First-principles data

At the DFT-r2SCAN level, trigonal Na₇Pd₄As [P3m1] shows an α_sol (flat surface) of 40 %, a quasi-static Q_LSPR (−ε_1/ε_2) at 633 nm of 0.49, a power reflection coefficient at 633 nm of 58 %, a luminous transmittance in daylight (10 nm film) of 43 %, an absolute reflectance anisotropy between polarizations at 633 nm of 6 points and a ratio of the second-largest to the largest principal plasma energy of 1. According to r²SCAN+rVV10, CuTe [P-3m1] has a net magnetic moment μ of 0.00 μ_B/atom. At the DFT-r2SCAN level, cubic Sr₃Ir₄Sn₄ [I4̄3m] shows a crystallographic density D_x of 9.37 g/cm^3, a decomposition energy (negative if stable) of -27 meV/atom, an E_coh per atom of 4.85 eV/atom and a DOS at the Fermi level of 0.69 per eV per atom. At the r²SCAN+rVV10 level, tetragonal Na₂Li₄S₃ [I4/mmm] shows a crystallographic density D_x of 1.89 g/cm^3, a decomposition energy (negative if stable) of 2 meV/atom and an E_coh per atom of 3.44 eV/atom. At the r²SCAN+rVV10 level, hexagonal barium bromide [P6̄2m] shows a crystallographic density D_x of 4.92 g/cm^3, a decomposition energy (negative if stable) of -832 meV/atom and an E_coh per atom of 4.28 eV/atom. As measured, BaBr2 (C23, Pnma) has a density of 4.781 g/cm³. As measured, BaBr2 (Pnma) has a cohesive energy of 283.2 kcal/mol (298 K). At the DFT-r2SCAN level, LiSc2O3 [Cmmm] shows an optical transmission window width above the lowest-energy plasmon of 3.48 eV, a hyperbolic window width ΔE of 0.00 eV, a C* of 56, a L* of 72, an a* of -4 and a b* value of 56. At the DFT-r2SCAN level, orthorhombic Ac₂PdPt [Amm2] shows a net magnetic moment μ of 0.00 μ_B/atom. At the r²SCAN+rVV10 level, orthorhombic Ba₂ZrO₃F₂ [Imm2] shows a net magnetic moment μ of 0.00 μ_B/atom. At the r²SCAN, of the electrons alone, at long wavelengths level, monoclinic Mo₄O₁₁Br₂ [C2] shows a linear birefringence of 0.415 and a refractive index of 2.305. At the r²SCAN with independent particles and HSE06's gap, where absorption reaches 1 per μm level, monoclinic LiMg₄GaP₄ [C2/m] (gap: HSE06, wavelength: 589, thickness: 500) (remark: 0.92 eV above the gap) shows an E(α = 1 μm⁻¹) of 2.24 eV. At the r²SCAN+rVV10 level, half-Heusler YNiBi shows a net magnetic moment μ of 0.00 μ_B/atom. At the r²SCAN+rVV10 level, orthorhombic TaO₂(OH) [Ima2] shows a calculated min. direct gap of 3.49 eV. At the PBEsol, Reuss's bound at 300 K level, BaTa2O6 [P-31m] shows a bulk modulus in the Reuss approximation at 300 K calculated with the PBEsol functional of 80.7 GPa. According to DFT-r2SCAN, Na3AgO [Pm-3m] has an E_form of -0.72 eV/atom. At the DFT-r2SCAN level, monoclinic BaPbO₂ [Pm] shows a mean atomic volume of 20.0 Å³ per atom. At the DFT-r2SCAN level, cubic K₂Nb₂Si₃O₁₂ [P2₁3] shows a calculated VBM–CBM gap of 3.95 eV. According to DFT-r2SCAN, LaAlN2 [C2/c] has a mean atomic volume of 15.8 Å³ per atom. According to DFT-r2SCAN, tetragonal SrB₂C₂ [I4/mcm] has a high-frequency dielectric constant of 11.70. According to G₀W₀@r²SCAN (with r²SCAN's spin-orbit coupling added), TaO(PO4) [P4/n] has a calculated E_g^dir (G0W0+SOC) of 6.82 eV and a calculated energy difference between the lowest direct and fundamental quasiparticle gaps (G₀W₀ including spin–orbit coupling) of 0.49 eV. According to DFT-PBEsol, monoclinic scandium tantalate [C2/m] (temperature: 300) has a four-phonon scattering fraction for heat-carrying phonons at 300 K (BTE, PBEsol) of 6 % and a thermal-conductivity-weighted median phonon mean free path Λ_50 at 300 K (Boltzmann transport, PBEsol) of 47.9 nm. According to DFT-PBEsol, cubic YPd₂In [Fm3̄m] (wavelength: 633, thickness: 10) has a b* value of 20, a C* of 27, an α_sol (flat surface) of 35 %, a luminous transmittance in daylight (10 nm film) of 62 %, a hyperbolic window width ΔE of 0.00 eV and an absolute reflectance anisotropy between polarizations at 633 nm of 0 points. According to DFT-r2SCAN, rhombohedral Li₆CaPb₂O₆ [R3̄] has an E_form of -1.83 eV/atom. According to DFT-HSE06, orthorhombic SrPb₂F₆ [Immm] has a high-frequency dielectric constant of 2.70, a lowest optic-mode frequency ω_opt,min of 46 cm⁻¹ and a highest vibrational frequency of 347 cm⁻¹. At the DFT-r2SCAN level, orthorhombic lithium indium sulfide [Pmc2₁] shows a binding energy of the lowest excitonic state corrected for screening by lattice polarisation of 0.0707 eV, a radius of the lowest-energy exciton including ionic screening of 13.9 Å, a ħω_ph at 90% of cumulative ionic screening of 51 meV, a relative reduction in the lowest exciton's binding energy due to phonon screening of 45 % and a direct-exciton binding energy E_b divided by the energy ħω of the highest polar modes of 1.38. At the r²SCAN+rVV10 level, α-bismuth trioxide [P2₁/c] (remark: without LO-TO splitting) shows an ω_max(Γ) of 541 cm⁻¹. At the DFT-r2SCAN level, MgHgIn [I4mm] shows a crystallographic density D_x of 8.13 g/cm^3, a decomposition energy (negative if stable) of 78 meV/atom, an E_coh per atom of 1.60 eV/atom and a DOS at the Fermi level of 0.40 per eV per atom. According to BEEF-vdW, beta-zirconium monosilicide [Cmcm] has a crystallographic density D_x of 5.61 g/cm^3 and a DOS at the Fermi level of 0.25 per eV per atom. Measurements on ZrSi (B27 orthorhombic, Pnma) find a density of 5.56 g/cm³. At the DFT-HSE06 level, MgHg3F6 [R32] shows a calculated VBM–CBM gap of 4.03 eV. At the PET-OMAD level, hexagonal CaAgPb [P6̄2m] shows a (∂P/∂T)_V at 300 K (MLIP) of 4.37 MPa/K. According to DFT-r2SCAN, orthorhombic Ac₂TiGe₂O₉ [I222] (remark: without LO-TO splitting) has an ω_max(Γ) of 723 cm⁻¹. At the r²SCAN+rVV10 level, orthorhombic KNaSeS₂ [Cmc2₁] shows an E_form of -0.88 eV/atom. At the r²SCAN+rVV10 level, Rb2CuVS4 [Fddd] shows a lowest optic-mode frequency ω_opt,min of 25 cm⁻¹, a highest zone-centre phonon wavenumber with the longitudinal-optical (LO) correction of 498 cm⁻¹ and a vibrational frequency of rubidium moving in phase with its own copies of 78 cm⁻¹.